Computed values

1. β-Si$_3$N$_4$ (0001) with surface densities of 6.0 nm⁻² for NH$_2$ and 6.0 nm⁻² for NH, O atom (in C6H14O3V; bonded to C and V; accepting an H bond from N; one of 2 alike) of the adsorbed product of the step N-H* + VO(OiPr)3 → N-VO(OiPr)2* + iPrOH, surface concentration Γ = 0.67 nm⁻²: r2SCAN+rVV10 (remark: the product may have lower forms) interatomic distance between bonded O and C atoms 1.42 Å, interatomic distance between bonded O and V atoms 1.78 Å, d(H···A) of the H-bond accepted from N 2.19 Å, Δz above the uppermost heavy atom of the adsorbate-free surface 2.0 Å
2. α-cristobalite SiO$_2$(101) with 4.9 × 10¹⁴ Si-CH$_3$ cm⁻², etch step (*O)3Si(CH3) + HF(g) + H2O(g) → (*O)3SiF + CH4(g) + H2O(g) (HF replacing CH3, with H2O as the proton's relay), cell area 1.63 nm²: r2SCAN+rVV10 lower bound on the wavenumber of the unstable (imaginary) mode at the TS 794 cm^-1
3. amorphous In-Ga-Zn oxide (In:Ga:Zn = 3:2:1), In atom (neighbours O at 2.07, 2.13, 2.18, 2.21, 2.26 and 2.31 Å; nearest metal In at 2.96 Å; 2.97 Å from the defect) at interstitial H (charge +1; as a hydroxyl; nearest metals In at 2.6 Å, In at 2.7 Å, In at 2.7 Å, Ga at 2.8 Å and In at 3.0 Å): DFT (r2SCAN) (remark: not checked against measurements; a learned potential made the glass; without the cell's charged background, about 0.2 eV higher per unit of positive charge; with the core hole its sign may differ) initial-state contribution to the In 1s binding energy shift from the average over In atoms in the defect-free film -0.01 eV, In 1s binding energy shift in the initial-state approximation, relative to the same atom without the defect 0.34 eV
4. hydroxylated monoclinic HfO$_2$ ($\bar{1}$11) with terminal OH, bridging OH and H$_2$O densities of 2.3, 2.3 and 2.3 nm⁻² respectively, reaction O-H* + SiH2(NEt2)2 → O-SiH2(NEt2)* + HNEt2 (first ligand exchange), 1.31 nm² supercell: rev-vdW-DF2//r2SCAN+rVV10 (remark: not checked against measurements; other bonds change too) reaction energy with both reactants and products at infinite separation -0.29 eV, reaction energy from separated reactants to adsorbed products, before desorption -0.66 eV, E$_{des}$ (product) 0.37 eV
5. carborundum (SiC) (P6$_3$mc, No. 186), nickel replacing silicon at the carbon-core 90° Shockley partial basal dislocation, 4H polytype, Burgers vector 1/3⟨1-100⟩, line along ⟨11-20⟩, glide plane (0001), core structure: glide set, with the single-period reconstruction, one defect per 12.3 Å of line: DFT (r2SCAN) (remark: this method missed its lab check in Si) binding energy to the dislocation (positive = attractive) at a Fermi level 0.51 eV above the VBM 1.40 eV, binding energy to the dislocation (positive = attractive) at a Fermi level 2.07 eV above the VBM 0.70 eV
6. otherwise H-passivated (110) surface of Si, loss peak (mostly the Si-H stretch of SiH bonded to three Si; the higher in wavenumber of 2 such) in the infrared difference spectrum (after less before, reacting groups only, field normal to the surface, 20 cm-1 line width) of the step SiCl4(g) → SiCl3* + Cl* (at two bonded surface atoms (bare Si and bare Si)), 1.3 nm² surface cell: r2SCAN+rVV10 (remark: the product may have lower forms) harmonic vibrational frequency 2154 cm^-1
7. ordered Mg$_{0.75}$Cd$_{0.25}$Te (P$\bar{4}$3m, No. 215), boron interstitial, alloy with an ordered atomic arrangement: DD-RSH-CAM nearest-neighbour B–Te distance, charge state +3 2.32 Å, nearest-neighbour B–Cd distance, charge state +1 2.18 Å, nearest-neighbour B–Te distance, charge state 0 2.12 Å, nearest-neighbour B–Te distance, charge state -1 2.23 Å, nearest-neighbour B–Cd distance, charge state -2 2.23 Å
8. reaction MoCp2Cl2(g) + 6 HCHO(g) → Mo(s) + 5 C2H2(g) + 6 CO(g) + 5 H2(g) + 2 HCl(g): r2SCAN+rVV10//rev-vdW-DF2 (remark: this method missed its lab check, putting depositions too far uphill) ΔE$_{el}$ for the reaction 15.15 eV, Gibbs free energy of reaction at 200 °C and 1 bar partial pressure of each gas 5.93 eV, Gibbs free energy of reaction at 300 °C and 1 bar partial pressure of each gas 4.33 eV, Gibbs free energy of reaction at 400 °C and 1 bar partial pressure of each gas 2.71 eV
9. titanium trialuminide (TiAl$_3$) (I4/mmm, No. 139), tungsten diffusing by the vacancy mechanism, W_Al + V_Al start, lowest-energy pair with W on the Ti site, rich limits from the elemental phases or spontaneous vacancy formation, competing phases ignored: optB86b-vdW on r2SCAN geometries (remark: the same calculation in r2SCAN missed its lab check; a lower, disordered structure isn't counted; an upper bound; diffusion in real samples may be far faster) activation energy of diffusion with equilibrium vacancies, Ti-rich 2.68 eV, activation energy of diffusion with equilibrium vacancies, Al-rich 3.21 eV
10. ordered Hf$_{0.5}$Zr$_{0.5}$O$_2$ (P2$_1$, No. 4), platinum-on-zirconium substitution, ordered alloy, elemental reference states for all atomic chemical potentials: hybrid DFT (HSE06) (remark: a hybrid suits this metal reservoir poorly; not checked against measurements) formation energy with the Fermi level at midgap 10.45 eV, q minimizing the formation energy E$_f$(q) at E$_F$ = E$_g$/2 above the VBM 0.00 e, formation energy at the VBM for charge state +3 7.84 eV, formation energy at the VBM for charge state +1 9.41 eV, formation energy at the VBM for charge state 0 10.45 eV, formation energy at the VBM for charge state -1 13.33 eV
11. wurtzite zinc monoxide, sodium-sodium pair (Na$_{Zn}$–Na$_{Zn}$), charge -1, spin 1/2, about Cs symmetry, nucleus: Na with 4 O at 2.14 to 2.27 Å, part of the defect, 2.27 Å from the atom with the most spin: r2SCAN on HSE06 geometries (remark: the isotropic part lacks core polarization) isotropic ²³Na HFCC -6.68 MHz, ²³Na axial hyperfine parameter b (with A∥ = a + 2b) 1.33 MHz
12. amorphous InGaO_x (In/Ga = 1/5), Ga atom (bonded to 4 O and 1 H; to 5 O without the defect; 1.74 Å from the defect) at an O vacancy with one H 2.9 Å away (charge -1; as H on metal; the missing O was bonded to 4 Ga; the metals nearest to the vacant site are Ga at 1.4 Å, Ga at 1.5 Å, Ga at 2.4 Å, Ga at 3.5 Å and Ga at 3.8 Å): HSE06 on r2SCAN geometries (remark: such values missed their lab check; a learned potential made the glass; metals trap two of the electrons, and in HSE06 such forms are almost never as stable as charge +1) ⁷¹Ga QCC (C_Q) 19.7 MHz
13. clean monoclinic ZrO$_2$(001) slab, S atom (in C2H5S; bonded to C, and to 2 Zr of the surface) of reacted EtSH (split into C2H5S (on Zr) and H (on O)), surface concentration Γ = 0.93 nm⁻²: r2SCAN ΔSCF on r2SCAN+rVV10 geometries (remark: not checked against measurements; the surface is metastable, as it has a lower form; other products may be lower) S 2p3/2 core-level shift relative to S bonded to H and C in gas-phase ethanethiol -2.07 eV, initial-state part of the S 2p3/2 shift (relative to S bonded to H and C in gaseous EtSH) 0.17 eV, final-state (screening) part of the S 2p3/2 shift (relative to S bonded to H and C in gaseous EtSH) -2.24 eV
14. hexagonal gallium mononitride, iron-nitrogen pair (Fe$_{Ga}$–N$_{i}$), charge -1, spin 3/2, about Cs symmetry, nucleus: N with 1 N at 1.39 Å, 2 Ga at 1.86 to 2.03 Å and 1 Fe at 1.91 Å, part of the defect, 1.91 Å from the atom with the most spin, mean of 2 alike: DD-PBE0 on HSE06 geometries ¹⁴N Fermi contact hyperfine constant 0.83 MHz, ¹⁴N anisotropic hyperfine constant b (A∥ = a + 2b) -2.45 MHz, ¹⁴N NQCC -3.60 MHz, site spin magnetisation (Voronoi-cell integration) -0.101 electrons
15. osmium (Os) (P6$_3$/mmc, No. 194), substitutional palladium dopant: PBEsol on r2SCAN geometries (remark: not checked against measurements) solution energy of Pd relative to bulk Pd 0.90 eV
16. elemental rhodium (Rh) (Fm$\bar{3}$m, No. 225), ledge along [1$\bar{1}$2] on the (110)-oriented surface, vicinal model: unreconstructed (7 5 $\bar{1}$), single-height steps, terrace width = 6.5 Å: r2SCAN+rVV10 on rescaled PBEsol geometries (remark: run without spin, though a magnetic state lies lower; rough, as it depends on the slab's thickness; such dipoles came out smaller than the few measured ones) step dipole per period along the edge (positive values lower the work function) -0.030 D
17. third intermediate in the aqueous cleavage of the Ti-N bond of Ti(OOH)(OH)2-NHTi(OH)3 (a cluster model of titanium nitride in peroxide) by H2O2 (keeping its O-O bond), 3 further explicit waters, etchant at 1 mol/L, a path on which the metal first binds the new group; at this point: with the bond whole and a new group other than water on the metal: B3LYP-D4/C-PCM Ti(central)–N(leaving) bond length 2.154 Å
18. a single Fe adatom on bare TaC(100): r2SCAN+rVV10 minimum adatom–C distance at the TS of the lowest-barrier hop 2.17 Å, height h at the TS of the most favorable hop, above the top atom of the clean surface 1.66 Å, Bader charge at the saddle point for the most favorable hop 0.22 e, magnitude of the adatom's Hirshfeld magnetic moment (spin only) at the easiest hop's transition state 3.33 μB
19. AlF$_3$ bulk (R-3c), etch reaction AlF3(s) + Hdmae(g) → AlF2(dmae)(g) + HF(g) (dmae = 2-dimethylaminoethoxide): HSE06-D3(BJ)//r2SCAN+rVV10 (remark: only r2SCAN+rVV10 has a lab check's verdict) overall energy of reaction per atom etched 2.26 eV
20. AlN(10-10), with one NH2 on each top Al and one H on each top N, band of the bend of NH bonded to three Al (the highest in wavenumber of 4 such; one mode per cell) at the reacting site before the step N-H* + N-Hf(NH2)3* → (N)2Hf(NH2)2* + NH3 (earlier: HfCl4 binds at N-H and loses Cl as HCl, then NH3 replaces the grafted group's Cl with NH2, releasing HCl (three times)), 0.9 nm² cell: DFT (PBEsol) (remark: another conformer than in r2SCAN+rVV10) harmonic vibrational frequency 1081 cm^-1
21. Ge(111), with one H on each top Ge atom, etch step (*Ge)GeF3 + HF(g) + HF(g) → *GeH + GeF4(g) + HF(g) (HF breaking the last Ge-Ge back bond, with a second HF as the proton's relay; once the site has reacted with 2 HF), 1.25 nm² cell: RPBE//r2SCAN+rVV10 (remark: r2SCAN+rVV10 missed its lab check on barriers; a better way to the gas may need less; other bonds change too; the product probably lies well above its usual form) overall E$_a$ (max. rise from any state to a later one, incl. desorption) 2.44 eV
22. BaZrO$_3$ (perovskite, 8 f.u.) with Bi-for-Ba substitution (×2) and Ba vacancy (×1), lowest-energy arrangement found, stress-free, space group P4mm, pseudocubic axes with a ≤ b ≤ c, single domain at 0 K, clamped strain: DFT (LDA) (remark: the same calculation in r2SCAN+rVV10 missed its lab check) mean static relative permittivity 29.0, zero-frequency relative permittivity along a 30.3, static permittivity in the b direction 30.3, total (ionic + electronic) dielectric constant in the c direction 26.5
23. gas-phase protolysis Ru(Me-amd)2(CO)2 + (CH3)2NNH2 → Ru(CH3N(CH3)NH)(Me-amd)(CO)2 + HMe-amd, HMe-amd: N,N'-dimethylacetamidine, Me-amd: N,N'-dimethylacetamidinate: transition-state theory with Eckart tunneling on ωB97M-V//ωB97X-D3(BJ) (remark: this method missed its lab check on rates; overstated, as the saddle lies below the reactants) log₁₀ reaction probability per collision (100 °C, high-pressure limit) -7.3, log₁₀ reaction probability per collision (200 °C, high-pressure limit) -5.6, log₁₀ reaction probability per collision (300 °C, high-pressure limit) -5.1, log₁₀ reaction probability per collision (400 °C, high-pressure limit) -5.3
24. anatase TiO2 (I41/amd), Ni on Ti's site, charge -2, spin 1, about D2d symmetry, nucleus: Ti with 6 O at 1.86 to 2.03 Å, 2.99 Å from the atom with the most spin, mean of 4 alike: r2SCAN on HSE06 geometries (remark: hardly checked against measurements for such a metal; in a test radical the isotropic part was over 25% off the all-electron value) ⁴⁷Ti isotropic hyperfine coupling constant 0.47 MHz, axial component of the ⁴⁷Ti hyperfine tensor, (A∥ − a$_{iso}$)/2 -0.17 MHz
25. diffusion of the interstitial N along the coincidence interface of RuAl(110) with N-terminated TiN(111), domain-matched at 13:21 surface unit cells, 11.3° twist, TiN carrying strains of 1.7% and -1.2%: RPBE (remark: the same calculation in r2SCAN missed its lab check; an idealized interface) migration barrier E$_m$, [001] direction 1.62 eV, migration barrier E$_m$, [1$\bar{1}$0] direction 1.62 eV, minimum migration barrier over directions, relative to the bulk value -0.02 eV, migration barrier in the easiest direction minus the bulk's, plus the segregation energy -0.22 eV
26. zinc-blende GaAs (F-43m), B on Ga's site next to Ga on As's site, charge -1, spin 1/2, about Cs symmetry, nucleus: Ga with 4 As at 2.46 to 2.47 Å, 6.21 Å from the atom with the most spin, mean of 2 alike: PBEsol on HSE06 geometries site spin magnetisation (Voronoi-cell integration) 0.023 electrons
27. ruthenium monosilicide (RuSi) (Pm$\bar{3}$m, No. 221), under (110)[001] shear, all other stress components relaxed: DFT (r2SCAN) (remark: past the first instability in r2SCAN) Cauchy shear stress τ under 14% shear deformation 12.8 GPa, Cauchy shear stress τ under 17.5% shear deformation 15.1 GPa, Cauchy shear stress τ under 21% shear deformation 16.4 GPa, Cauchy shear stress τ under 24.5% shear deformation 17.0 GPa, Cauchy shear stress τ under 28% shear deformation 17.1 GPa, Cauchy shear stress τ under 31.5% shear deformation 17.0 GPa
28. amorphous In-Ga-Zn-O (In:Ga:Zn = 2:3:1), O atom (bonded to 2 In and 2 Ga; 2.64 Å from the defect) at an O vacancy (charge +2; the missing O was bonded to 4 In; nearest metals In at 2.0 Å, In at 2.3 Å, In at 2.3 Å, In at 2.4 Å and Ga at 3.8 Å): LAK on r2SCAN geometries (remark: such values missed their lab check; a learned potential made the glass; includes a lasting rearrangement of the glass) ¹⁷O QCC (C_Q) 3.27 MHz
29. non-crystalline Ga$_2$O$_3$, O atom (bonded to 3 Ga; 3.28 Å from the defect) at an O vacancy (charge 0; the missing O was bonded to 3 Ga; nearest metals Ga at 1.4 Å, Ga at 1.8 Å, Ga at 2.2 Å, Ga at 2.8 Å and Ga at 3.0 Å): DFT (r2SCAN) (remark: such values missed their lab check; a learned potential made the glass) ¹⁷O QCC (C_Q) 5.64 MHz, quadrupolar asymmetry parameter η$_Q$ 0.13
30. amorphous GaZnO_x (Ga/Zn = 2/1), Ga atom (with a share of the trapped electrons; neighbours O at 1.87, 1.90 and 1.91 Å; nearest metal Ga at 2.41 Å; 2.29 Å from the defect) at interstitial H (charge -1; as a hydroxyl; nearest metals Ga at 2.3 Å, Zn at 2.5 Å, Ga at 2.7 Å, Zn at 2.8 Å and Ga at 2.9 Å): DFT (r2SCAN) (remark: such values missed their lab check; a learned potential made the glass; metals trap two of the electrons) ⁷¹Ga QCC (C_Q) -25.1 MHz, quadrupolar asymmetry parameter η$_Q$ 0.37
31. Si replacing one Se atom in isolated 1L pentagonal PdSe$_2$: rev-vdW-DF2 (remark: such values missed their lab check) E(0/−1) - E$_{VBM}$ 1.60 eV, E$_{CBM}$ - E(0/−1) -0.21 eV, CTL (0/-1) w.r.t. vacuum -4.00 eV
32. amorphous InZnO_x (In/Zn = 1/2), Zn atom (bonded to 4 O; 2.83 Å from the defect) at interstitial H (charge -1; as a hydroxyl; nearest metals Zn at 2.5 Å, Zn at 2.7 Å, In at 2.8 Å, Zn at 2.8 Å and In at 3.1 Å): DFT (r2SCAN) (remark: not checked against measurements; a learned potential made the glass; it may ionize in a larger cell; metals trap two of the electrons, and in HSE06 such forms are almost never as stable as charge +1; includes a lasting rearrangement of the glass; without the cell's charged background, about 0.2 eV higher per unit of positive charge; with the core hole its sign may differ) initial-state contribution to the Zn 1s binding energy shift from the average over Zn atoms in the defect-free film 0.26 eV, Zn 1s binding energy shift in the initial-state approximation, relative to the same atom without the defect -0.01 eV